{"formula": "Zn₀.₇₄₃Cd₀.₂₅₇Se", "sg": "F4̄3m", "case": "configurationally random alloy", "xc": "HSE06 hybrid DFT", "calculated band gap with spin-orbit coupling [eV]": 2.03, "calculated gap bowing [eV]": 0.43}
{"formula": "Li1 Mn1 S8 Sc4", "sg": "Cm", "case": "Mn_Sc–Sc_Mn double antisite, charge: 0", "xc": "r2SCAN meta-GGA", "energy to exchange two nearby atoms [eV]": -0.67}
{"formula": "Sb1 Sc2 Se1(011) surface", "sg": "Pmmn", "case": "Se termination above Sc", "xc": "r2SCAN meta-GGA", "outer atoms move out from slab middle (Se) [Å]": -0.05}
{"formula": "α-quartz silica", "case": "C–vacancy complex (C_Si–V_Si)", "xc": "r2SCAN meta-GGA", "remark": "C_Si–v_Si(-3) may not be converged; C_Si–v_Si(-4) may not be converged; C_Si–v_Si can rearrange into a lower defect", "transition level above valence band (-3/-4) [eV]": 4.79}
{"formula": "α-Al₄SiC₄", "case": "Si monovacancy, in the growth regime where the defect forms most readily", "xc": "r²SCAN with HSE06 band edges", "formation energy with Fermi level at valence band top (charge +2) [eV]": 3.24, "formation energy with Fermi level at valence band top (charge +1) [eV]": 4.33, "formation energy with Fermi level at valence band top (charge -1) [eV]": 7.31, "formation energy with Fermi level at valence band top (charge -3) [eV]": 9.54, "formation energy with Fermi level at valence band top (charge -4) [eV]": 11.27}
{"formula": "As2 O8 Sr1 Zn2", "sg": "P2₁/c", "case": "substitutional Si impurity at the As site, Wyck. 4e, frac. coords 0.06 0.08 0.75, defect's lowest-energy growth limit", "xc": "r²SCAN with HSE06 band edges", "remark": "further charges may be stable", "formation energy with Fermi level at valence band top (charge +1) [eV]": 1.82, "formation energy with Fermi level at valence band top (charge 0) [eV]": 1.55, "formation energy with Fermi level at valence band top (charge -1) [eV]": 3.59}
{"formula": "Ag2 Ge1 Hg1 S1 Te3", "sg": "Cm", "case": "Te monovacancy, 4b position, fractional coordinates 0.38, 0.27, 0.28", "xc": "DD-RSH-CAM", "transition level above valence band (0/-1) [eV]": 0.73, "transition level below conduction band (0/-1) [eV]": 0.16, "transition level above valence band (-1/-2) [eV]": 0.75, "transition level below conduction band (-1/-2) [eV]": 0.13}
{"formula": "Ag1 Al2 Cu1 Te4(101) surface", "sg": "I4̄", "case": "Te termination above Al, from the bulk band edges", "xc": "r²SCAN+rVV10", "ionization potential [eV]": 5.18}
{"formula": "CuPt-ordered Ga₂AsP", "sg": "R3m", "case": "interstitial P", "xc": "r²SCAN with HSE06 band edges", "zero phonon line (hole capture at charge -1) [eV]": 1.02, "relaxation energy (hole capture at charge -1) [eV]": 0.25, "mean phonon energy (hole capture at charge -1) [meV]": 26, "lower bound on the Huang Rhys factor (hole capture at charge -1)": 9.6, "classical barrier to nonradiative capture (hole capture at charge -1) [eV]": 0.59, "emission peak if radiative (hole capture at charge -1) [eV]": 0.77}
{"formula": "alpha-Cu2P2O7", "sg": "C2/c", "xc": "r2SCAN meta-GGA", "energy above hull [meV/atom]": 0.0, "cohesive energy [eV/atom]": 4.94, "density [g/cm³]": 4.06, "measured": "density 4.15 g/cm³"}
{"formula": "erbium oxyselenide (Er₂O₂Se)", "sg": "P3̄m1", "case": "(101̄0) slab, half a layer of Se termination above ErO, from the bulk band edges", "xc": "HSE06 hybrid DFT", "remark": "4f levels left out", "ionization potential [eV]": 6.14}
{"formula": "GaAlTe3", "sg": "Cc", "case": "Ga vacancy", "xc": "r²SCAN+rVV10 with HSE06 band edges", "zero phonon line (electron capture at charge 0) [eV]": 0.92, "relaxation energy (electron capture at charge 0) [eV]": 0.39, "mean phonon energy (electron capture at charge 0) [meV]": 20, "lower bound on the Huang Rhys factor (electron capture at charge 0)": 19.8, "classical barrier to nonradiative capture (electron capture at charge 0) [eV]": 0.18, "emission peak if radiative (electron capture at charge 0) [eV]": 0.53}
{"formula": "Ca2 O6 Sc1 W1(001) surface", "sg": "P2₁/c", "case": "2 O termination above ScW, from the bulk band edges", "xc": "HSE06 hybrid DFT", "electron affinity [eV]": 2.60}
{"formula": "C14H14N12O6Zn", "sg": "P-1", "case": "H vacancy, site 2i at 0.1 0.56 0.29, in equilibrium with the phases into which the crystal would decompose", "xc": "r²SCAN+rVV10 with HSE06 band edges", "formation energy with Fermi level at valence band top (charge +1) [eV]": 0.78, "formation energy with Fermi level at valence band top (charge 0) [eV]": 1.30, "formation energy with Fermi level at valence band top (charge -1) [eV]": 4.33}
{"formula": "Mg1 Mo3 S4", "sg": "P1̄", "case": "substitutional Se impurity at the S site, 2i site, fractional coordinates 0.21, 0.67, 0.2, growth regime where this defect forms most readily", "xc": "r²SCAN with HSE06 band edges", "formation energy with Fermi level in mid gap [eV]": 0.20}
{"formula": "Li1 N2 U1(103) surface", "sg": "I4₁/amd", "case": "U termination above N", "xc": "r2SCAN meta-GGA", "calculated gap at face [eV]": 0.39}
{"formula": "Fe1 Ir2 O12 Sr6(110) surface", "sg": "C2/m", "case": "half a layer of O termination above Sr, O and FeO and, on the other side, half a layer of O termination above Sr, O, IrO, O, Sr, O, Sr, O and IrO", "xc": "r2SCAN meta-GGA", "mean surface energy [J/m²]": 1.08, "mean tensile surface stress averaged over directions [N/m]": 1.2}
{"formula": "low-temperature monoclinic barium bismuthate(101̄) surface", "sg": "P2₁/c", "case": "half a layer of O termination above O", "xc": "r2SCAN meta-GGA", "outer atoms move out from slab middle (O) [Å]": -0.56}
{"formula": "tetragonal β-bismuth oxide(100) surface", "case": "O termination above Bi and O", "xc": "r2SCAN meta-GGA", "surface energy [J/m²]": 0.40}
{"formula": "silicon (Si)", "case": "Ge–Pt complex (Ge_Si–Pt_Si)", "xc": "HSE06 hybrid DFT", "binding energy (positive if they attract) (Ge_Si(0) + Pt_Si(+2) → Ge_Si–Pt_Si(+2)) [eV]": -0.01, "binding energy (positive if they attract) (Ge_Si(0) + Pt_Si(+1) → Ge_Si–Pt_Si(+1)) [eV]": -0.06, "binding energy (positive if they attract) (Ge_Si(0) + Pt_Si(0) → Ge_Si–Pt_Si(0)) [eV]": -0.08, "binding energy (positive if they attract) (Ge_Si(0) + Pt_Si(-1) → Ge_Si–Pt_Si(-1)) [eV]": -0.14}
{"formula": "Mg3 N4 W1", "sg": "Pmn2₁", "case": "N monovacancy, 2a site at (0, 0.14, 0.6)", "xc": "HSE06 hybrid DFT", "remark": "further charges may be stable", "transition level above valence band (+2/+1) [eV]": 0.57, "transition level below conduction band (+2/+1) [eV]": 4.26, "transition level above valence band (+1/0) [eV]": 3.24, "transition level below conduction band (+1/0) [eV]": 1.59, "transition level above valence band (0/-1) [eV]": 3.85, "transition level below conduction band (0/-1) [eV]": 0.97}
{"formula": "indium phosphide (InP)", "case": "migration of the B interstitial, +1 charge state", "xc": "RPA+ on r²SCAN's orbitals", "migration barrier (in all three dimensions) [eV]": 0.92}
{"formula": "zircon-type hafnium silicate", "case": "La–P complex (La_Hf–P_Si)", "xc": "HSE06 hybrid DFT", "remark": "La_Hf–P_Si(-4) has rearranged away from the named sites; some electrons of La_Hf–P_Si(-4) may be the host's own; La_Hf–P_Si(-4) may not be converged; some electrons of P_Si(-3) may be the host's own", "binding energy (positive if they attract) (La_Hf(-1) + P_Si(-3) → La_Hf–P_Si(-4)) [eV]": -0.50}
{"formula": "S1 Se3 Sr4", "sg": "R3̄m", "case": "substitutional N impurity at the S site", "xc": "r²SCAN+rVV10 with HSE06 band edges", "unpaired electrons (charge +2)": 1, "unpaired electrons (charge +1)": 0.00, "unpaired electrons (charge 0)": 1, "unpaired electrons (charge -1)": 0.00}